crystal, space group, system, method, remark, "Eb(solute–vacancy), with Eb > 0 for attraction [eV]"
OsAl, Pm-3m, "Au migration by the vacancy mechanism, on Al's site, paired with a vacancy of Al", RPBE on r2SCAN geometries, "not checked against measurements; a lower, disordered structure isn't counted; in the lowest pair an atom of Os has filled the Al vacancy and left its own site empty", 0.64
hexagonal Pd2Si, "P-62m, No. 189", "Cu diffusion by exchange with a vacancy, on Pd's site, paired with a vacancy of Pd", r²SCAN, not checked against measurements, 0.03
NbB2, P6/mmm, "Bi migration by the vacancy mechanism, on Nb's site, paired with a vacancy of Nb", PBEsol on r2SCAN geometries, not checked against measurements, 0.36